Computed values

- Mg3Cd3Se4Te2 [P3m1, #156], As replacing Te (As_{Te}) (next to 4 Cd), 1 in 8: PET-OMat-S (machine-learned potential) substitution energy E_sub 1.07 eV
- Hf2TeSe [Pc]: DFT-PBEsol excess enthalpy over a mechanical mixture of I41md HfSe and I41md HfTe 62.43 meV atom⁻¹
- Cu3VS2Te2 [Cmm2], neutral Cu-on-S antisite, 32-atom cell, from the pure elements: r²SCAN+D3(BJ) energy of formation 4.42 eV
- Zr2TiGa2 [P4/mbm], (100) surface, 10.5 Å film: DFT-r2SCAN work function φ 3.78 eV